DFT results

| crystal | symmetry | case | method | remark | result |
|---|---|---|---|---|---|
| orthorhombic MgLi₂SiS₄ | Aem2, No. 39 | - | r2SCAN | - | volume per atom 20.4 Å³ per atom |
| triclinic C₂₆H₁₂Se₈ | P1̄, No. 2 | lattice fixed to that of C₂₆H₁₂S₈ | TM | - | average electron effective mass 2.57 m₀ |
| tetragonal CH₄N₂Se | P4/nmm, No. 129 | - | GW (G₀W₀@r²SCAN) | - | calculated VBM–CBM gap 6.45 eV |
| Mn4GaC2As | P-6m2 | at 4.5 GPa | PBEsol | doubtful: two programs disagree under PBEsol | extinction coefficient k at 589 nm 2.882 |
| PtNO2F6 | Cmmm | - | LDA | - | magnetic moment per atom 0.08 μB/atom |
| tetragonal CoCu | P4/nmm, No. 129 | pressurized to 10 GPa | MEAM (force field) | - | enthalpy relative to the P3̄m1 phase 43.03 meV/atom |
| monoclinic Cu₂InAlO₄ | P2/m, No. 10 | pressurized to 4.5 GPa | PBEsol | doubtful | low-frequency dielectric constant 9.3 |
| tetragonal Zr₂ScFe₂Cu | I4mm, No. 107 | - | GAM | - | electronic density of states near the Fermi level (within about 0.4 eV) 0.807 states/eV per atom |
| rhombohedral W₄Cr₉ | R3̄m, No. 166 | - | MACE-MPA-0 (machine-learned potential) | without LO-TO splitting | maximum zone-center phonon frequency (no LO-TO splitting) 231 cm^-1 |
| tetragonal TiTa₄Cr₅ | P4/mmm, No. 123 | - | PET-OMat-S (machine-learned potential) | - | C44 43.96 GPa; VRH Poisson's ratio 0.364; polycrystalline longitudinal sound velocity 4.722 km s⁻¹; v_t (polycrystal) 2.182 km s⁻¹; θ_D from elastic constants 298.1 K |
| Ge3Sn2S3Te2 | Cm | - | HSE06 | - | calculated E_g (direct) 0.444 eV |
| SrAg2S2 | I41/amd | +1.5% uniaxial strain along [100] | r2SCAN | - | volume per atom 24.1 Å³ per atom |
| inverse perovskite Ca₃SnO | - | ε_[111] = +0.75%, uniaxial | LDA | doubtful | calculated VBM–CBM gap 0.00 eV |
| orthorhombic Ba₂SrY₃Ag₃Ga₃ | Imm2, No. 44 | - | r2SCAN | - | electronic density of states near the Fermi level (within about 0.4 eV) 0.647 states/eV per atom |
| tetragonal Ti₂NbCu₁₂ | I4/m, No. 87 | pressurized to 15 GPa | r2SCAN | - | relative volume variation -7.387 % |
| trigonal B₅AlP₅As | P3m1, No. 156 | - | PET-OMAD-S (machine-learned potential) | - | Voigt–Reuss–Hill shear modulus 93.63 GPa; Young's modulus (Voigt–Reuss–Hill average) 227.9 GPa; C11 254.4 GPa; C12 65.55 GPa; C13 56.43 GPa; C33 353.2 GPa |
| cubic Ru₇Co | Fm3̄m, No. 225 | (001) biaxial strain, ε = +1.6% | LDA | - | electronic density of states near the Fermi level (within about 0.2 eV) 1.059 states/eV per atom; strain-induced change in total energy 11.28 meV/atom; mean in-plane stress σ_∥ (positive = tensile) 8.709 GPa |
| orthorhombic Mo₄CoPt₂Ni | Amm2, No. 38 | - | r2SCAN | - | electronic density of states near the Fermi level (within about 0.2 eV) 0.970 states/eV per atom |
| rhombohedral CdIn₂SiO₆ | R3, No. 146 | uniaxial ε_[0001] = +4.5%, ε_⊥ = 0 | HSE06 | - | calculated VBM–CBM gap 2.67 eV |
| L21 MnCo₂Al | - | (110) biaxial strain, ε = -0.8% | MACE-MPA-0 (machine-learned potential) | - | strain-induced change in total energy 1.881 meV/atom; mean in-plane stress σ_∥ (positive = tensile) -3.276 GPa |
| hexagonal MnFe | P6̄m2, No. 187 | P6̄m2 atomic arrangement with 64% mixed pairs | PBEsol | doubtful | volume per atom 10.2 Å³ per atom |
| tetragonal Mn₃CoNi₁₂ | P4/mmm, No. 123 | - | r2SCAN | - | electronic density of states near the Fermi level (within about 0.4 eV) 0.704 states/eV per atom; DOS spin polarization near E_F -51.95 %; maximum site-projected spin moment 3.646 μB |
| cubic Rb₂CuRhF₆ | Fm3̄m, No. 225 | - | HSE06 | - | volume per atom 15.1 Å³ per atom |
| orthorhombic LaIrRhPt₃ | Imma, No. 74 | - | PBEsol | without LO-TO splitting | maximum zone-center phonon frequency (no LO-TO splitting) 247 cm^-1 |